{"compound": "monoclinic Cu2PtZrO5", "space_group": "C2", "method": "r2SCAN", "volumetric mass density [g/cm3]": 6.66, "cohesive energy [eV atom⁻¹]": 5.19}
{"compound": "Cs2O", "space_group": "P42/mnm", "lab value": "Cs2O (R-3m): cohesive energy = 2.58 eV per atom (heats of formation); Cs2O (hexagonal, R-3m): density = 4.65 g/cm³ (298 K)", "method": "r2SCAN", "volumetric mass density [g/cm3]": 4.42, "signed distance to the hull of all other phases (positive above) [meV/atom]": 83, "cohesive energy [eV atom⁻¹]": 2.43}